Relaxed structures from a DFT study of In on B's site at the B core of the 30° Shockley partial in BAs (F-43m)

They can include metastable forms and reference structures, such as a clean host or a free molecule. Learned potentials proposed many of the starting structures, and made any amorphous part.

The defect in the dipole's cell (As288B287In), relaxed in r2SCAN:
576
Lattice="18.0959 -16.6167 0.8433 17.1672 16.6167 -0.6945 0 0 13.5337" pbc="T T T"
As 10.556 7.943 -0.268
B 12.543 8.598 -0.151
B 24.257 8.641 -0.21
B 14.58 3.101 -0.059
As 14.53 5.171 -0.114
As 20.399 5.177 -0.093
B 16.486 5.861 -0.092
B 22.336 5.876 -0.137
As 16.469 7.933 -0.103
As 22.319 7.937 -0.146
B 18.424 8.622 -0.099
As 12.566 10.666 -0.122
As 18.431 10.693 -0.074
B 14.539 11.389 -0.075
B 20.382 11.382 -0.094
As 18.508 2.412 -0.021
B 20.443 3.109 -0.047
As 14.633 13.472 0.019
As 20.41 13.453 -0.038
B 16.588 14.167 0.031
As 16.66 -0.354 0.085
B 12.799 0.333 0.075
B 18.589 0.341 0.065
B 22.611 -2.408 0.234
As 10.906 -0.386 0.151
B 10.938 -2.469 0.255
B 9.051 -5.299 0.402
As 9.053 -3.28 0.397
As 26.694 -3.023 0.404
As 7.09 -5.934 0.5
B 26.681 -5.134 0.466
B 5.181 -2.473 0.609
As 5.23 -0.372 0.743
B 3.348 0.353 0.831
B 28.737 -2.376 0.852
As 34.789 -0.353 0.983
B 32.875 0.362 1.033
As 3.548 2.436 1.009
B 5.553 3.112 1.082
As 28.873 -0.282 1.176
As 5.595 5.19 1.155
B 29.114 3.217 1.318
As 29.135 5.256 1.336
B 7.58 5.854 1.317
B 25.248 5.921 1.449
B 9.568 8.657 1.386
As 9.649 2.363 1.498
As 27.185 2.531 1.488
As 11.567 5.165 1.494
As 23.32 5.195 1.542
As 13.528 7.92 1.549
As 25.237 7.966 1.454
As 21.432 2.422 1.645
B 11.609 3.088 1.562
B 23.357 3.128 1.583
As 17.472 5.17 1.609
B 13.537 5.848 1.563
B 19.419 5.862 1.599
As 19.4 7.929 1.588
B 15.49 8.62 1.587
B 21.345 8.62 1.558
As 15.506 10.697 1.615
As 21.346 10.682 1.577
B 17.47 11.389 1.631
As 8.096 -0.563 1.747
As 25.401 -0.294 1.749
B 21.526 0.351 1.728
As 15.576 2.407 1.659
B 17.52 3.101 1.658
As 17.527 13.465 1.702
B 19.477 14.162 1.687
As 13.746 -0.362 1.802
As 19.594 -0.349 1.76
B 9.905 0.313 1.809
B 15.676 0.339 1.767
As 15.801 -14.162 1.863
B 17.757 -13.468 1.85
As 17.8 -11.396 1.909
B 19.761 -10.71 1.925
As 19.777 -8.635 1.948
B 15.863 -7.94 1.947
As 15.845 -5.874 1.934
B 17.79 -5.183 1.921
As 11.91 -3.141 1.949
As 17.739 -3.113 1.874
B 13.833 -2.432 1.884
B 19.677 -2.42 1.871
B 13.915 -10.687 1.964
As 13.918 -8.628 1.98
B 21.741 -7.949 1.989
As 21.731 -5.871 1.969
B 11.943 -5.207 1.991
B 23.694 -5.173 2.029
As 23.657 -3.093 1.956
B 25.617 -2.359 2.003
As 25.694 -8.662 2.135
B 10.02 -7.974 2.081
As 10.013 -5.927 2.087
B 8.072 -2.568 2.079
As 27.68 -5.858 2.202
B 6.12 -5.253 2.215
B 27.173 0.574 2.178
As 6.135 -3.201 2.251
B 29.67 -5.203 2.381
B 6.35 0.318 2.412
As 29.714 -3.113 2.498
B 31.727 -2.436 2.54
As 2.393 -0.36 2.508
B 0.477 0.353 2.558
As 31.914 -0.348 2.707
B 30.036 0.359 2.796
As 6.556 2.386 2.767
As 30.084 2.464 2.94
B 28.164 5.936 3.044
B 8.578 3.027 3.092
B 26.208 3.29 3.141
As 8.579 5.136 3.055
As 26.205 5.295 3.135
B 10.556 5.848 3.148
As 10.556 7.946 3.114
B 22.342 5.874 3.245
As 22.322 7.936 3.237
B 12.534 8.623 3.216
B 24.264 8.631 3.174
As 12.55 10.711 3.239
As 12.62 2.398 3.304
As 24.326 2.458 3.277
B 14.577 3.091 3.327
B 20.449 3.108 3.335
As 14.531 5.158 3.269
As 20.403 5.176 3.29
B 16.485 5.857 3.292
As 16.472 7.929 3.279
B 18.427 8.62 3.284
As 18.439 10.692 3.307
B 14.528 11.396 3.305
B 20.391 11.384 3.288
As 20.436 13.457 3.342
B 18.609 0.343 3.443
B 24.361 0.367 3.387
As 18.513 2.413 3.361
As 14.581 13.475 3.381
B 16.556 14.168 3.403
As 18.708 -14.173 3.53
B 16.749 -2.423 3.55
As 16.677 -0.352 3.465
As 22.474 -0.336 3.455
B 12.74 0.331 3.48
B 14.853 -13.456 3.582
B 20.682 -13.475 3.552
As 14.881 -11.389 3.633
As 20.734 -11.403 3.617
B 16.831 -10.702 3.612
As 16.84 -8.633 3.633
B 18.793 -7.945 3.636
As 18.778 -5.874 3.621
B 14.864 -5.187 3.625
B 20.731 -5.185 3.64
As 14.818 -3.12 3.578
As 20.684 -3.113 3.582
B 10.925 -2.457 3.643
B 22.633 -2.408 3.601
As 10.809 -0.393 3.556
B 22.71 -10.723 3.678
As 22.731 -8.64 3.697
B 12.941 -7.945 3.683
As 12.927 -5.885 3.672
As 11 -8.641 3.75
B 24.705 -7.953 3.792
As 24.709 -5.856 3.754
B 9.026 -5.234 3.792
B 26.687 -5.14 3.843
As 9.014 -3.169 3.79
As 26.7 -3.033 3.785
As 7.089 -5.93 3.885
B 5.218 -2.477 3.99
B 27.23 0.567 4.003
B 28.738 -2.391 4.142
As 5.348 -0.391 4.101
B 3.421 0.344 4.185
As 34.758 -0.353 4.387
As 28.988 -0.316 4.43
B 32.835 0.356 4.441
As 3.563 2.43 4.383
B 5.56 3.105 4.454
As 5.599 5.186 4.533
As 27.213 2.518 4.72
B 29.133 3.2 4.653
As 29.143 5.246 4.701
B 7.582 5.851 4.698
B 9.565 8.656 4.769
As 9.622 2.353 4.887
B 11.595 3.078 4.947
As 11.56 5.158 4.877
As 23.318 5.196 4.933
B 13.533 5.844 4.935
B 25.247 5.918 4.857
As 13.527 7.914 4.912
As 25.237 7.966 4.855
B 21.343 8.618 4.941
As 25.521 -0.28 5.01
As 15.579 2.408 5.041
As 21.428 2.422 5.035
B 17.521 3.102 5.04
B 23.352 3.13 4.972
As 17.473 5.171 4.992
B 19.418 5.862 4.981
As 19.399 7.929 4.971
B 15.49 8.618 4.964
As 15.508 10.694 4.988
As 21.343 10.679 4.963
B 17.472 11.388 5.007
B 15.687 0.339 5.139
B 21.508 0.35 5.132
As 17.531 13.463 5.062
B 19.483 14.161 5.053
B 17.749 -13.47 5.238
B 19.673 -2.422 5.244
As 13.763 -0.361 5.166
As 19.583 -0.349 5.159
B 9.797 0.301 5.246
As 15.789 -14.169 5.252
As 17.795 -11.399 5.294
B 13.916 -10.69 5.341
B 19.758 -10.71 5.309
As 19.775 -8.635 5.332
B 15.862 -7.941 5.329
As 15.844 -5.875 5.317
B 17.788 -5.185 5.303
As 11.914 -3.142 5.326
As 17.736 -3.115 5.251
As 23.666 -3.083 5.331
B 13.837 -2.431 5.263
As 13.918 -8.63 5.361
B 21.741 -7.948 5.372
As 21.733 -5.868 5.35
B 11.944 -5.207 5.369
B 23.698 -5.168 5.407
B 25.637 -2.348 5.369
As 25.693 -8.665 5.517
B 10.019 -7.972 5.453
As 10.014 -5.927 5.451
B 8.046 -2.561 5.549
As 27.673 -5.859 5.584
B 6.115 -5.257 5.603
As 6.121 -3.209 5.653
B 29.66 -5.198 5.759
As 29.694 -3.103 5.813
B 31.703 -2.432 5.92
As 8.036 -0.558 5.913
As 2.422 -0.361 5.864
B 6.236 0.335 5.853
B 0.506 0.352 5.919
As 31.811 -0.338 6.119
B 29.857 0.388 6.215
As 6.53 2.396 6.162
As 30.032 2.472 6.324
As 8.572 5.135 6.44
B 28.169 5.922 6.417
B 8.567 3.031 6.479
B 26.268 3.119 6.513
As 26.239 5.205 6.51
B 10.552 5.845 6.531
As 10.554 7.938 6.492
B 22.335 5.876 6.629
As 22.318 7.937 6.62
B 12.542 8.596 6.578
B 24.256 8.643 6.555
As 12.565 10.66 6.589
B 24.506 0.381 6.738
As 12.629 2.401 6.683
As 18.508 2.412 6.745
As 24.345 2.442 6.652
B 14.58 3.101 6.709
B 20.442 3.109 6.718
As 14.53 5.171 6.652
As 20.398 5.177 6.674
B 16.486 5.861 6.675
As 16.469 7.933 6.663
B 18.423 8.622 6.668
As 18.431 10.693 6.692
B 14.536 11.388 6.677
B 20.382 11.382 6.672
As 14.627 13.471 6.731
As 20.41 13.453 6.728
As 22.547 -0.338 6.813
B 12.799 0.333 6.843
B 18.589 0.341 6.831
B 16.585 14.165 6.761
As 18.717 -14.174 6.906
B 20.689 -13.479 6.928
As 20.668 -3.111 6.95
B 16.75 -2.424 6.933
As 10.905 -0.385 6.918
As 16.66 -0.354 6.852
B 14.827 -13.466 6.966
As 14.87 -11.395 7.016
As 20.735 -11.406 6.996
B 16.824 -10.707 6.995
As 16.836 -8.636 7.016
B 18.79 -7.948 7.018
As 18.775 -5.876 7.002
B 14.86 -5.188 7.009
B 20.727 -5.186 7.019
As 14.816 -3.119 6.962
B 10.939 -2.469 7.023
B 22.605 -2.412 6.958
B 22.711 -10.729 7.058
As 10.994 -8.641 7.128
As 22.728 -8.645 7.078
B 12.938 -7.948 7.065
As 12.922 -5.886 7.055
As 24.699 -5.86 7.135
B 24.701 -7.958 7.173
B 9.05 -5.298 7.17
B 26.673 -5.139 7.222
As 9.054 -3.279 7.166
As 26.671 -3.025 7.167
As 7.09 -5.933 7.266
B 5.181 -2.473 7.377
B 28.722 -2.382 7.48
As 5.23 -0.372 7.51
B 3.347 0.351 7.597
As 34.784 -0.355 7.74
B 32.866 0.356 7.792
As 3.547 2.434 7.775
B 5.551 3.109 7.849
As 28.866 -0.295 7.95
As 5.591 5.186 7.922
B 29.11 3.209 8.057
As 29.133 5.252 8.088
B 7.578 5.848 8.083
B 9.563 8.652 8.149
B 25.246 5.926 8.206
As 25.236 7.969 8.215
As 9.649 2.364 8.265
As 27.179 2.527 8.258
B 11.608 3.09 8.33
B 23.356 3.131 8.347
As 11.565 5.168 8.26
As 23.32 5.197 8.306
B 13.533 5.859 8.325
As 13.521 7.935 8.304
B 21.344 8.62 8.325
As 21.344 10.683 8.344
As 15.576 2.409 8.427
As 21.432 2.422 8.41
B 17.52 3.102 8.425
As 17.471 5.172 8.377
B 19.418 5.863 8.366
As 19.398 7.93 8.355
B 15.486 8.625 8.35
As 15.501 10.702 8.376
B 17.464 11.391 8.394
B 19.465 14.161 8.448
As 8.095 -0.563 8.515
As 19.595 -0.349 8.524
As 25.385 -0.296 8.518
B 15.676 0.34 8.535
B 21.527 0.35 8.492
As 17.51 13.466 8.456
As 15.799 -14.167 8.624
B 17.754 -13.472 8.613
As 17.742 -3.114 8.636
B 19.682 -2.421 8.628
As 13.746 -0.361 8.569
B 9.905 0.314 8.576
As 17.797 -11.4 8.674
B 13.913 -10.69 8.726
B 19.757 -10.715 8.69
As 13.917 -8.63 8.743
As 19.771 -8.641 8.713
B 15.863 -7.941 8.712
As 15.846 -5.875 8.699
As 21.717 -5.882 8.731
B 17.79 -5.184 8.686
As 11.912 -3.141 8.717
As 23.581 -3.103 8.68
B 13.835 -2.431 8.652
B 25.496 -2.377 8.705
B 10.02 -7.973 8.846
B 21.732 -7.959 8.754
B 11.943 -5.207 8.758
B 23.672 -5.188 8.785
B 8.071 -2.568 8.847
As 25.688 -8.671 8.901
As 10.014 -5.926 8.853
As 27.669 -5.867 8.956
B 6.119 -5.253 8.982
As 6.133 -3.201 9.02
As 29.847 -3.234 8.978
B 27.165 0.57 8.96
B 29.692 -5.268 9.093
B 6.349 0.317 9.18
B 31.771 -2.448 9.257
As 2.389 -0.361 9.272
B 0.471 0.349 9.321
As 31.911 -0.349 9.468
B 30.057 0.422 9.547
As 6.556 2.385 9.535
As 30.101 2.51 9.679
As 8.578 5.137 9.822
B 28.166 5.935 9.804
B 8.578 3.028 9.859
B 26.196 3.316 9.896
As 26.201 5.312 9.892
B 10.555 5.852 9.916
As 10.554 7.951 9.88
B 24.265 8.631 9.939
As 24.322 2.466 10.042
As 14.527 5.17 10.036
B 22.343 5.874 10.012
As 16.467 7.934 10.046
As 22.321 7.936 10.004
B 12.533 8.632 9.984
As 12.553 10.717 10.006
As 12.62 2.4 10.071
As 18.514 2.412 10.127
B 14.575 3.099 10.094
B 20.45 3.107 10.101
As 20.403 5.176 10.056
B 16.483 5.861 10.059
B 18.423 8.624 10.051
As 18.433 10.696 10.074
B 14.529 11.397 10.072
B 20.386 11.385 10.055
As 14.573 13.475 10.147
As 20.424 13.458 10.109
As 16.678 -0.352 10.232
As 22.471 -0.334 10.223
B 12.74 0.332 10.247
B 18.611 0.342 10.21
B 24.358 0.375 10.158
B 16.547 14.167 10.168
As 18.702 -14.177 10.294
B 20.676 -13.481 10.318
B 14.866 -13.437 10.341
As 14.823 -3.12 10.345
As 20.674 -3.113 10.349
B 16.756 -2.423 10.316
As 10.809 -0.393 10.323
As 14.888 -11.377 10.398
As 20.726 -11.412 10.383
B 16.835 -10.696 10.377
B 22.699 -10.738 10.444
As 16.841 -8.629 10.4
B 12.943 -7.944 10.448
B 18.793 -7.944 10.402
As 12.929 -5.885 10.438
As 18.777 -5.874 10.388
B 14.866 -5.187 10.392
B 20.729 -5.186 10.407
B 10.925 -2.457 10.41
B 22.614 -2.407 10.364
As 22.713 -8.662 10.463
As 11.002 -8.641 10.513
As 24.663 -5.914 10.519
As 26.333 -3.151 10.458
B 24.677 -7.99 10.558
B 9.027 -5.235 10.559
B 26.611 -5.207 10.588
As 9.015 -3.169 10.557
As 7.089 -5.931 10.651
B 5.21 -2.477 10.757
B 27.22 0.637 10.785
In 28.62 -2.386 10.913
As 5.344 -0.391 10.868
B 3.418 0.342 10.951
As 34.757 -0.354 11.154
B 32.837 0.356 11.208
As 3.56 2.428 11.15
B 5.558 3.104 11.222
As 29.05 -0.012 11.267
As 5.596 5.184 11.301
B 29.136 3.215 11.423
As 27.188 2.575 11.487
As 29.145 5.256 11.467
B 7.582 5.849 11.467
B 9.564 8.662 11.536
As 11.559 5.162 11.645
B 25.247 5.923 11.624
As 25.237 7.968 11.622
As 9.622 2.355 11.654
B 11.595 3.081 11.715
B 23.352 3.132 11.74
As 23.318 5.198 11.7
B 13.53 5.855 11.707
B 19.418 5.863 11.748
As 13.521 7.931 11.692
As 19.397 7.93 11.737
B 15.487 8.623 11.734
B 21.343 8.618 11.708
As 21.341 10.68 11.729
As 25.52 -0.276 11.779
As 15.579 2.409 11.807
As 21.428 2.421 11.804
B 17.522 3.103 11.806
As 17.472 5.172 11.758
As 15.504 10.698 11.76
B 17.467 11.39 11.777
As 17.515 13.465 11.839
B 19.472 14.161 11.825
As 13.764 -0.36 11.933
As 19.584 -0.349 11.928
B 15.687 0.34 11.904
B 21.508 0.349 11.903
As 15.785 -14.163 12.018
B 17.747 -13.47 12.005
As 17.741 -3.114 12.023
B 13.839 -2.431 12.029
B 19.68 -2.421 12.021
B 9.797 0.301 12.013
As 17.795 -11.397 12.061
B 13.921 -10.682 12.108
B 19.757 -10.711 12.076
As 13.92 -8.625 12.128
As 19.773 -8.636 12.1
B 21.736 -7.953 12.14
B 15.865 -7.938 12.097
As 15.846 -5.873 12.085
As 21.726 -5.872 12.122
B 11.945 -5.208 12.136
B 17.79 -5.183 12.072
As 11.916 -3.142 12.092
As 23.612 -3.083 12.127
B 25.55 -2.353 12.14
B 10.021 -7.975 12.219
As 10.016 -5.929 12.217
B 23.688 -5.174 12.179
As 25.69 -8.668 12.285
B 8.044 -2.562 12.314
As 27.67 -5.849 12.354
B 6.114 -5.258 12.37
As 6.119 -3.21 12.418
B 29.691 -5.241 12.576
As 2.421 -0.361 12.633
B 6.234 0.335 12.62
B 31.77 -2.431 12.743
As 8.036 -0.558 12.678
B 0.505 0.351 12.688
As 29.86 -3.194 12.865
As 31.826 -0.326 12.9
As 6.53 2.396 12.929
B 29.907 0.483 13.039
As 30.053 2.535 13.123
B 8.567 3.032 13.247
As 8.573 5.136 13.209
B 28.172 5.922 13.191
B 26.26 3.138 13.286
As 26.237 5.215 13.283
B 10.552 5.848 13.3
As 12.63 2.401 13.449
As 24.345 2.442 13.421
B 24.507 0.378 13.505
As 22.548 -0.337 13.587
As 18.715 -14.174 13.674
B 20.688 -13.478 13.696
B 14.843 -13.439 13.741
As 14.817 -3.119 13.73
As 20.673 -3.108 13.741
B 16.75 -2.424 13.702
As 14.881 -11.378 13.786
As 20.736 -11.405 13.764
B 16.831 -10.697 13.764
B 22.711 -10.727 13.826
As 16.841 -8.629 13.785
As 22.73 -8.642 13.847
B 12.939 -7.947 13.833
B 18.793 -7.943 13.787
As 12.922 -5.885 13.823
As 18.778 -5.872 13.773
B 14.861 -5.187 13.776
B 20.731 -5.182 13.794
As 10.996 -8.642 13.898
B 24.704 -7.954 13.942
As 24.705 -5.855 13.907
